DFT results

interstitial H in the GeO$_{2}$/Ge(111) interface region, on the a-GeO$_{2}$ side, 5.8 Å from interface 1, bonds to O: 1 at charge +1, 1 at charge -1
functional: r2SCAN meta-GGA
remark: one site in one model; one charge is only metastable; includes a wider rearrangement of the stack; the H stays a proton, with its electrons on the stack's own atoms; its depth differs with its charge; the same calculation in HSE06 missed its lab check
thermodynamic charge-state transition energy (+1/0) from the top of the germanium valence band: 0.93 eV
thermodynamic charge-state transition energy (+1/-1) from the top of the germanium valence band: 0.52 eV

interstitial O in the Al$_{2}$O$_{3}$/Ge(001) interface region, 1.5 Å into the Ge from interface 2, the lower (001) face of Ge against Al2O3, bonded to 2 Ge at charge 0, bonded to 1 Al + 2 Ge at charge -2
functional: HISS
remark: one site in one model; one charge is only metastable; not converged with the cell's size; the same calculation in HSE06 missed its lab check
thermodynamic charge-state transition energy (0/-1) from the top of the germanium valence band: 1.58 eV
thermodynamic charge-state transition energy (0/-2) from the top of the germanium valence band: 1.20 eV

interstitial O in the HfO$_{2}$/Ge(001) interface region, 1.1 Å into the Ge from interface 1, the upper (001) face of Ge against HfO2, bonded to 2 Ge at charge +2, bonded to 1 Ge + 1 Hf at charge -2
functional: TASK
remark: one site in one model; one charge is only metastable; includes a wider rearrangement of the stack; not converged with the cell's size; the same calculation in HSE06 missed its lab check
thermodynamic charge-state transition energy (+2/+1) from the top of the germanium valence band: 0.84 eV
thermodynamic charge-state transition energy (+1/0) from the top of the germanium valence band: -0.44 eV